Compound & Symmetry & Case & Method & Remark & Energy of substitution [eV] \\
\hline
tetragonal PtPdSi & P4/nmm & point defect In_Si, 1 in 8 & r2SCAN+SOC & - & 0.4 \\
cubic V6MnIn & Pm-3 & point defect Ti_Mn, 1 in 4 & GGA-PBEsol & - & 0.6 \\
chalcopyrite ZnSiAs2 & - & point defect Ga_Zn, 1 in 8 & DFT-LDA & doubtful: it includes the strain energy of another functional's geometry & 0.7 \\
Heusler HfNi2Al & Fm-3m & Zr substituting for Hf, 1 in 8 & GGA-PBEsol & - & 0.1 \\
Sr2GeO4 & P21/c & Se substituting for O (site 1 of 4), 1 in 16 & DFT-LDA & doubtful: it includes the strain energy of another functional's geometry & 4.1 \\
monoclinic Ag2Cr2SiS6 & C2/m & point defect Br_S (3-fold site), 1 in 18 & WC & not the ground state; doubtful: it includes the strain energy of another functional's geometry & 0.0 \\
orthorhombic Ca2Cu4PtGe3 & C222 & point defect As_Ge (4-fold site), 1 in 9 & GGA-PBEsol & - & -0.1 \\
SnGe4Se2Te3 & R3m & Sb substituting for Se (site 1 of 2), 1 in 8 & SCAN+rVV10 & doubtful: it includes the strain energy of another functional's geometry & 0.8 \\
tetragonal InGa4As2Sb3 & I-4m2 & point defect Sn_Sb (next to 4 Ga), 1 in 15 & GGA-PBEsol & - & 0.7 \\
Ru2Si & Pnma & Fe substituting for Si, 1 in 8 & r²SCAN & - & 2.2 \\
tetragonal MoRu4Al3 & I4/mmm & point defect Cu_Ru, 1 in 16 & GGA-PBEsol & doubtful & 0.7 \\
orthorhombic Y2Pd5Cu5 & Pmmm & point defect Ni_Pd (next to 4 Cu, 5 Pd and 3 Y), 1 in 10 & PET-OMat-S (machine-learned potential) & - & 0.6 \\
monoclinic CuCdAlTe3 & Cm & point defect Hg_Cu, 1 in 6 & DFT-LDA & doubtful: it includes the strain energy of another functional's geometry & 0.8 \\
orthorhombic Sc3Te4 & Cmmm & point defect Zr_Sc (site 1 of 2), 1 in 12 & HSE & - & 1.1 \\
kesterite Cu2ZnGeS4 & I-4 & point defect Pd_Cu (site 1 of 2), 1 in 8 & SCAN+rVV10 & doubtful: it includes the strain energy of another functional's geometry & 1.2 \\
cubic LaNi4Cu & F-43m & point defect Cd_Cu, 1 in 4 & GGA-PBEsol & - & -0.7 \\